When the (110) surface of TiO2 in I4/mmm (on: cation) is calculated with r2SCAN+U, the E<sub>ad</sub> of NH<sub>3</sub> on a metal(loid) cation is -1.12 eV.